Computed values

PBEsol on HSE06 geometries gives an In–Ca defect pair (In<sub>Ga</sub>–Ca<sub>Ga</sub>) in alpha-GaN (charge +1, spin 1, about Cs symmetry, nucleus: Ga with 4 N at 1.93 to 1.95 Å, 4.67 Å from the atom with the most spin, mean of 2 alike) (remark: the isotropic part lacks core polarization) an A<sub>iso</sub>(⁶⁹Ga) of -6.80 MHz and a dipolar hyperfine coupling T(⁶⁹Ga) (A∥ = A<sub>iso</sub> + 2T) of 1.08 MHz.

PBEsol + non-self-consistent spin-orbit coupling on rescaled r2SCAN geometries gives a freestanding 0.64-nm-thick (110)-oriented thin film of AuAl<sub>2</sub> (Fm-3m) (3-layer slab at 300 K, current in the [1-10] direction) (remark: not checked against measurements) a width-normalized ballistic conductance at ΔE<sub>F</sub> = -0.2 eV of 5.48 G₀/nm, a width-normalized ballistic conductance at ΔE<sub>F</sub> = -0.1 eV of 5.68 G₀/nm, a width-normalized ballistic conductance at ΔE<sub>F</sub> = +0.1 eV of 6.11 G₀/nm and a width-normalized ballistic conductance at ΔE<sub>F</sub> = +0.2 eV of 5.86 G₀/nm.

ωB97M-V/SMD//B3LYP-D4 gives the second intermediate in the aqueous cleavage of the Si-H bond of SiH(GeH3)(OH)-H (a cluster model of SiGe) by OH⁻ (3 further explicit waters, etchant at 1 mol/L, associative path; at this point: with the bond broken and a new group on the center) a net atomic charge of the silicon centre from intrinsic atomic orbitals of 1.26 e and an IAO charge q(H) of the leaving atom of -0.51 e.

DD-PBE0 on HSE06 geometries gives Zn on Al's site next to a vacancy of O in α-Al2O3 (R-3c) (charge 0, spin 1/2, about C1 symmetry, nucleus: Al with 5 O at 1.83 to 1.95 Å, 3.09 Å from the atom with the most spin) an e²qQ/h of ²⁷Al of 7.10 MHz and a Voronoi spin population of the atom of 0.197 electrons.